Computed values

At the DFT (PBE) level, Br substituting for Se (next to 3 Hf) in TaHfSe4 in P-6m2 (1 in 16) shows a density of states within about 0.4 eV of the Fermi level of 0.551 states/eV per atom.
At the DFT (PBE) level, monoclinic WTi₅C₆ in #12 shows a density of states within about 0.4 eV of the Fermi level of 0.267 states/eV per atom.